Calculated properties

Formula, Symmetry, System, Method, Remark, Result
bare Cu(111), -, "C atom (in C3H7Cl2Si; bonded to 3 H and C) of reacted Si(nPr)Cl3 (split into C3H7Cl2Si (on Cu) and Cl (on Cu)), coverage 1.14 per nm²", r²SCAN ΔSCF on r²SCAN+rVV10 geometries, "its lab check passed, but had no case like this; other products may be lower; the hole is probably overscreened in this small cell; a charge-transfer final state, so the main line may lie higher", "core-level C 1s binding energy (from the Fermi level, calibrated to one measured line) 284.48 eV"
gas-phase ligand exchange Ni(CH2CHCH2)Cp + SiH2Cl2 → NiCpCl + SiH2ClCH2CHCH2, -, -, ωB97M-V//ωB97X-D3(BJ), not checked against measurements, reaction enthalpy at 298 K 10.2 kJ/mol; Gibbs energy of reaction at 100 °C and 1 bar -2.0 kJ/mol; Gibbs energy of reaction at 200 °C and 1 bar -4.3 kJ/mol; Gibbs energy of reaction at 300 °C and 1 bar -6.4 kJ/mol; Gibbs energy of reaction at 400 °C and 1 bar -8.3 kJ/mol
sinoite (disilicon dinitride oxide), -, "C-on-N substitution, charge 0, spin 1/2, about C1 symmetry, nucleus: O with 2 Si at 1.62 to 1.63 Å, 2.82 Å from the atom with the most spin", r²SCAN on HSE06 geometries, in a test radical the isotropic part was over 25% off the all-electron value, isotropic ¹⁷O hyperfine coupling a -6.58 MHz; axial ¹⁷O hyperfine coupling b (A∥ = a + 2b) -3.83 MHz
gaseous nBuSH⁺, -, "doublet, cation of: 1-butanethiol", ωB97X-D3(BJ), -, shortest C-H bond length 1.098 Å; longest C-H bond length 1.129 Å; shortest C-C bond length 1.517 Å; longest C-C bond length 1.539 Å; C-S bond length 1.789 Å; S-H bond length 1.353 Å
dissociation of adsorbed Ta(CH3)2Cl to adsorbed Ta(CH3)Cl and CH3 on N-terminated ε-TaN(10-11), -, -, harmonic transition-state theory on RPBE//rev-vdW-DF2, -, "log10 of the forward rate constant in s⁻¹ (200 °C) 10.6; log10 of the forward rate constant in s⁻¹ (300 °C) 11.1; log10 of the forward rate constant in s⁻¹ (400 °C) 11.4; log10 of the backward rate constant in s⁻¹ (300 °C, per site at unit coverages) 5.4"
B2 nickel monoaluminide, #221, Fe-on-Ni substitution, RPBE, not checked against measurements, relaxation volume -0.1 Å³; local moment on the solute 1.0 μB; change in the total moment from the defect 1.2 μB; slope of the formation energy with tensile biaxial strain in the (001) plane 1 meV/%; slope of the formation energy with tensile strain under uniaxial stress along [100] 0 meV/%
"Ge-substituted GaAs (F-43m, Ga-site dopant fraction 6.25%, dopant concentration 1.4×10²¹ cm⁻³)", -, "neutral dopants arranged periodically, fixed undoped r2SCAN cell, without spin-orbit interaction", LAK on r²SCAN geometries, the same calculation in HSE06 missed its lab check, theoretical change in the band gap on doping (between the host-like band edges) -0.235 eV
clean Ru(0001) surface, -, "reaction SiH3(NiPr2) → SiH2(NiPr2)* + H* (SiH3(NiPr2) = (diisopropylamino)silane) at a full inhibitor layer of (dimethylamino)trimethylsilane (bound by SiMe3(NMe2) → SiC5H14N* + ½ H2; 1.9 per nm²), less one molecule per cell,, at a gas pressure of 10 Pa, in a 1.57 nm² simulation cell", transition-state theory on rev-vdW-DF2//r²SCAN+rVV10, not checked against measurements; an upper limit; with estimated vibrations, log10 of the reaction probability per collision (250 °C) 0.0
zb-ZnO:Be with Be on 33.3% of cation sites, -, "stress-free, Zn32Be16O48 SQS supercell, one configuration", r²SCAN, not checked against measurements, lattice constant a 4.294 Å
Ta60Si15N25 as a non-crystalline solid, -, "melt-quenched, static structure", PBEsol + Kubo-Greenwood, the same calculation in r2SCAN missed its lab check on glasses; a learned potential made the glass, residual resistivity 190 μΩ cm
gas-phase reaction HfCp2Cl2 + cyclo[NHSiH2NHSiH2] → Hf(cyclo[NSiH2NHSiH2])Cp2Cl + HCl, -, second reactant: a molecular model of a silazane ring of two Si; surface modeled: silicon nitride, transition-state theory with Eckart tunneling on r²SCAN-D4//ωB97X-D3(BJ), not checked against measurements; a structure keeps a stray imaginary mode, "log10 of the rate constant in cm³ molecule⁻¹ s⁻¹ (100 °C, high-pressure limit) -20.7; log10 of the rate constant in cm³ molecule⁻¹ s⁻¹ (200 °C, high-pressure limit) -19.0; log10 of the rate constant in cm³ molecule⁻¹ s⁻¹ (300 °C, high-pressure limit) -18.2; log10 of the rate constant in cm³ molecule⁻¹ s⁻¹ (400 °C, high-pressure limit) -17.8"
reduced-density amorphous InGaZnO4 (ρ = 5.24 g cm⁻³), -, "H atom (of a hydroxyl; nearest O at 0.966 and 2.44 Å; its O has Ga at 1.89 Å (which has 4 O), Zn at 1.97 Å (4 O)) at an O vacancy holding two H (charge +2; as one H on metal and a hydroxyl; the missing O was bonded to 2 Ga and 1 Zn; nearest metals Ga at 1.7 Å, Ga at 1.9 Å, In at 4.0 Å, Ga at 4.0 Å and Zn at 4.2 Å)", HSE06 on r²SCAN geometries, "such values missed their lab check, which had only other elements; a learned potential made the glass", quadrupole coupling C_Q of ²H 0.297 MHz; field-gradient asymmetry η 0.08